Computed values

- KCu2BiCl6 [R-3], neutral vacancy on the K sublattice, 40 atoms per supercell: r2SCAN+D4 net μ_spin per cell 1 Bohr magnetons, maximum local spin moment 0.116 Bohr magnetons
- Li2TiTeO6 [R3], Zr dopant on a Ti site, 1 of 4 replaced: HSE06 (remark: doubtful: it includes the strain energy of another functional's geometry) substitution energy E_sub -0.93 eV
- HfTa5N6 [P-3m1], neutral Hf vacancy, 48-atom cell, from the pure elements: HSE06 (remark: doubtful: it includes the strain energy of another functional's geometry) formation enthalpy 2.17 eV
- MgAg2GeS4 [Pmn2_1], Sb dopant on a Ge site, 1 of 4 replaced: r2SCAN+D3(BJ) net μ_spin per cell 1 Bohr magnetons, maximum local spin moment 0.188 Bohr magnetons
- CoNiCu4(11-20) surface [P3m1], slab thickness = 3.7 Å: PBEsol (remark: doubtful: the result may have an error that comes from the set-up or the analysis) maximum local spin moment 1.925 Bohr magnetons
- Sc2ZrO(10-10) surface [P6_3/mmc], slab thickness = 5.4 Å: LDA (remark: doubtful: it includes the strain energy of another functional's geometry) surface energy 1.79 J m-2
- Cs6Fe2O5 [Cm]: HSE06 calculated maximum gap around the Fermi energy 2.840 eV, calculated gap between the highest occupied and lowest unoccupied levels 2.840 eV, maximum local spin moment 3.344 Bohr magnetons
- Ba2SrZn2Ga2 [R-3m], (11-20) surface, 11.2 Å film: r²SCAN mean nearest-neighbour (NN) spacing 2.865 Å, extent of the slab's atomic coordinates along the surface normal 9.611 Å, shortest interatomic distance 2.453 Å
- InAlAs2 [P3m1]: evGW0@r2SCAN calculated energy gap 1.53 eV
- thenardite-type cadmium orthosilicate(001) surface, slab thickness = 8.9 Å: HSE06 ionization potential 7.62 eV
- BaMgAg2V2O8 [P-3]: SevenNet-0+D3(BJ) (machine-learned potential) compression modulus 82 GPa
- ordered Cu2Zn0.5Cd0.5PbTe4 [Amm2]: PBEsol Zn–neighbour distance averaged over the 4 closest atoms 2.639 Å
- ordered Sn0.2Ge0.8Te(010) surface [Cm], slab thickness = 8.4 Å: PBEsol mean nearest-neighbour (NN) spacing 2.797 Å, extent of the slab's atomic coordinates along the surface normal 6.671 Å, shortest interatomic distance 2.771 Å
- Na2SVO4F3 [P-1], neutral antisite vanadium on the S sublattice, 44 atoms per supercell: r2SCAN+D3(BJ) net μ_spin per cell 7 Bohr magnetons, maximum local spin moment 1.593 Bohr magnetons
- WIr2Ga [P4/mmm], (110) surface, 8.0 Å film: PET-OMAD-S (machine-learned potential) surface energy 2.64 J m-2
- Rb2Te5 [C2/m], (110) surface, 13.5 Å film: r²SCAN E_vac − E_CBM 2.76 eV
- YAgSn [P63mc]: r²SCAN average volume per atom 23.8 Å^3/atom
- Ca2LaGa6 [P6/mmm], (10-10) surface, 6.4 Å film: HSEsol work function Φ 4.04 eV
- Pt5Au [P4/mmm], (110) surface, 3.9 Å film: EAM (force field) surface energy 1.39 J m-2
- WMo2Se4Te2 [Cm]: N12-SX calculated direct gap Eg,dir 1.814 eV
- CdZn7Se2Te6 [Pmm2], neutral Cu interstitial, 32-atom cell: r²SCAN maximum host-atom displacement Δr_max 0.238 Å
- ZrNbVGe6 [P2]: HSE06 DOS near EF (about ±0.4 eV) 0.260 states/eV per atom, enthalpy of mixing ΔH_mix from the C222 end members Zr2VGe6 and Nb2VGe6 -5.051 meV atom⁻¹
- HfRhPtAl [I-4m2], Ga dopant on an Al site, 1 of 8 replaced: PET-OMat-S (machine-learned potential) substitution energy E_sub 0.41 eV
- ordered Cd0.2Zn0.8S0.8Se0.2 [I-4m2]: MS-B86bl conduction-band effective mass 0.16 m₀
- Ba2Pt2In(100) surface [C2/c], slab thickness = 10.1 Å: LDA work function Φ 1.60 eV
- CoNi2Se4(001) surface [C2/m], slab thickness = 5.3 Å: HSEsol calculated energy gap 0.00 eV
- CoCuIn [Cmcm], Ga dopant on an In site, 1 of 8 replaced: r²SCAN DOS near EF (about ±0.4 eV) 0.514 states/eV per atom, net μ_spin per cell 0.026 Bohr magnetons, maximum local spin moment 1.735 Bohr magnetons
- CaPb2Br6 [C2/m]: GW (G0W0@r2SCAN) calculated energy gap 4.58 eV
- full-Heusler Rh2NiSn(110) surface, slab thickness = 8.6 Å: LDA magnetic moment per atom 0.25 μB/atom
- NbMnRuIr(110) surface [F-43m], slab thickness = 6.5 Å: PBEsol work function Φ 4.70 eV
- Nb4Pt(100) surface [Fmmm], slab thickness = 5.2 Å: r2SCAN+SOC (remark: doubtful: it includes the strain energy of another functional's geometry) surface energy 2.51 J m-2
- Ta2W2MoN5 [P-6m2], Zr dopant on a Ta site, 1 of 8 replaced: MS-PBEl (remark: doubtful: it includes the strain energy of another functional's geometry) substitution energy E_sub -1.23 eV